Rb2HgAsI6 (Fm-3m), (331) surface by r²SCAN+rVV10 → surface energy 0.21 J/m²
ZrSc8N6 (R-3), (0001) surface by r2SCAN → surface energy 1.58 J/m²
NiLa2P2 (P6_3/mmc), (10-14) surface, non-spin-polarized by PBEsol → surface energy 1.10 J/m²
LaRbSe4 (P4/nbm), (110) surface by r2SCAN → surface energy 0.42 J/m²
Ag2GaTe3 (Imm2), (110) surface by r²SCAN+rVV10 → surface energy 0.38 J/m²
Bi4Ba3Li4 (Immm), (011) surface by r2SCAN → surface energy 0.54 J/m²
SnB2O3F2 (P31m), (11-23) surface by r²SCAN+rVV10 → surface energy 0.77 J/m²
CoFe4V (P4/mmm), (210) surface by r2SCAN → surface energy 2.80 J/m²